DFT results

Compound  Space group  System  Theory  Result
MgZn2S3  No. 44  -  a fit to the RPA's screening (on r2SCAN's bands)  inverse screening radius 1.25 Å⁻¹
KMn2SnO6  No. 40  -  r2SCAN+rVV10  B0 62 GPa
KAuI4  No. 14  -  HSE06  calculated lowest direct bandgap 1.60 eV
VMo3O6  R3  element: Mo  PBEsol+U+V (U and V by linear response)  PBEsol+U+V max. site moment 1.70 μ_B
CdZrO3  No. 62  -  r²SCAN  calculated density 6.62 g cm⁻³; decomposition energy ΔEd (compound minus competing phases) 39 meV/atom; atomization energy per atom 5.77 eV per atom
δ-WN  P-6m2  -  r²SCAN  net magnetic moment μ 0.00 μ_B/atom
SnTeS4  No. 164  -  derived from the RPA on formation and cohesion (on PBEsol's orbitals)  formation energy per sulfur atom in the random phase approximation -0.29 eV
VIr2  Pnma  -  r²SCAN  formation energy per atom -0.49 eV per atom